DFT results

We ran TPSS on trigonal Sn2GeS6 (space group P-3m1, trigonal) and found that its hole mass (harmonic mean over directions) is 1.286 m_e.
When monoclinic C16H11BrO (space group P21/c, monoclinic) (at 3 GPa) is calculated with rev-vdW-DF2, the hole mass (harmonic mean over directions) is 2.835 m_e.
When monoclinic Al2InBP4 (space group Cm, monoclinic) is calculated with GGA-PBEsol, the hole mass (harmonic mean over directions) is 0.368 m_e.
When MgCd2HgSe4 (space group P3m1) is calculated with TM, the hole mass (harmonic mean over directions) is 0.216 m_e.
When Pb2TiO4 (space group I4/mmm) is calculated with r²SCAN, the hole mass (harmonic mean over directions) is 0.435 m_e.
We ran LDA on trigonal AgLi2F3 (space group P-3m1, trigonal) (remark: doubtful) and found that its hole mass (harmonic mean over directions) is 2.423 m_e.
When tetragonal MgCaRb2Sb2 (space group P-4m2, tetragonal) (uniaxial [001] strain of +1%, laterally clamped) is calculated with PBEsol+D3 (remark: doubtful), the hole mass (harmonic mean over directions) is 0.820 m_e.
We ran mBEEF on tetragonal In3Sc4N7 (space group I4/mmm, tetragonal) (at 3 GPa) and found that its hole mass (harmonic mean over directions) is 0.500 m_e and its median energy of the optical transitions is 5.628 eV.
When Cs3AgGe4 (space group Pmmn) is calculated with GGA-PBEsol, the hole mass (harmonic mean over directions) is 0.391 m_e, the shear modulus (Hill average) is 8.79 GPa, the Young's modulus (Hill average) is 22.63 GPa, the Poisson's ratio (Hill average) is 0.287 and the longitudinal speed of sound in a polycrystal is 2.511 km/s.
When C16H14IN3O2 (space group P1) is calculated with r2SCAN+D3(BJ) (remark: doubtful), the hole mass (harmonic mean over directions) is 6.546 m_e.
When Mg3GeS2Se2 (space group Cmmm) is calculated with r²SCAN, the hole mass (harmonic mean over directions) is 0.478 m_e and the median energy of the optical transitions is 4.916 eV.
We ran GGA-PBEsol on tetragonal MnGe4S5 (space group I4, tetragonal) (in the unit cell of MnGe4Se5) and found that its hole mass (harmonic mean over directions) is 0.470 m_e, its elastic constant C11 is 42.27 GPa, its elastic constant C12 is -3.62 GPa, its elastic constant C13 is -10.08 GPa, its elastic constant C33 is 60.67 GPa and its elastic constant C44 is -19.01 GPa.
We ran r2SCAN+D3(BJ) on monoclinic C2H6Cl2STe (space group P21, monoclinic) and found that its hole mass (harmonic mean over directions) is 5.266 m_e.
When CsLuCl2Br2 (space group R3m) (at 0.5 GPa) is calculated with r²SCAN, the hole mass (harmonic mean over directions) is 2.224 m_e.
We ran rVV10 on monoclinic C2H6Hg (space group P21/c, monoclinic) (remark: doubtful) and found that its hole mass (harmonic mean over directions) is 2.495 m_e.
We ran r2SCAN+D3(BJ) on TiZr2S5Se (space group Cm) and found that its hole mass (harmonic mean over directions) is 0.692 m_e.